Computed values

crystal	system	functional	remark	result
a-TiO2 with a surface OH coverage of 4.1 per nm²	tricarbonyl(trimethylenemethane)ruthenium adsorbed on a full inhibitor layer of butanethiol (bound by BuSH + OH* → C4H9S* + H2O; 2.7 per nm²), less one molecule per cell,, in-plane cell area 1.46 nm², pressure of the gas 10 Pa	transition-state theory on r2SCAN+rVV10	not checked against measurements; one patch of a glass that a learned potential made; with estimated vibrations	log10(equilibrium coverage) of the molecularly adsorbed species at 250 °C, as a fraction of sites and with reactions neglected -8.6
α-cristobalite SiO2(101) with 4.9 single silanols per nm²	band of the Mo-O stretch of OH bonded to Mo (mixed with the motion of the slab's own bonds; one mode per cell) at the reacting site after the step O-MoCl4* + H2O → O-MoCl3(OH)* + HCl (earlier: MoCl5 binds at O-H and loses Cl as HCl), 1.6 nm² cell	rev-vdW-DF2	not checked against measurements; the product may have lower forms; less sure, as it couples to atoms that were held	out-of-plane IR intensity per cell 6.1 km/mol